| Crystal | Symmetry | Case | Functional | Density of states within about 0.2 eV of the Fermi level [states/eV per atom] |
|---|---|---|---|---|
| monoclinic molybdenum arsenide (MoAs<sub>2</sub>) | C2/m | under +5.4% shear between [001] and [010] | revTPSS | 0.333 |